crystal; case; functional; Δz(MoF, t = 15.12 fs) [Å]; Δz(MoF, t = 32.21 fs) [Å]; Δz(MoF, t = 51.55 fs) [Å]; Δz(MoF, t = 74.42 fs) [Å]; Δz(MoF, t = 100.57 fs) [Å]; Δz(MoF, t = 129.99 fs) [Å]
initially clean Mo(100) with 7.6 F atoms added per nm²; recoil ejection of MoF from the surface, single trajectory, E_recoil = 8.575 eV, whole-group kick of MoF (shared ligands counted) outward along the normal, 9 Mo-Mo + 1 Mo-F + 1 F-Mo anchoring bonds, Mo depth 1.52 Å below the highest atom, 0.79 nm² cell at 0 K; r2SCAN molecular dynamics; 0.55; 1.06; 1.54; 2.04; 2.53; 3.02